Calculated properties

HSE06 (partly with r²SCAN force constants) + T-matrix and Boltzmann transport predicts that Y on Si's site in 4H-SiC in P63mc (4H polytype, quasi-cubic (k) Si site, charge -1, no free-carrier scattering, averaged over directions) (remark: the same calculation in r2SCAN missed its lab check on dopants that give free carriers; the defect's scattering is probably a little low; rough, as it's largely extrapolated to long waves; from a small supercell, whose images affect the defect strongly) has a lattice thermal conductivity at 300 K for a defect concentration of 1 × 10²¹ cm⁻³ of 55.5 W/m·K.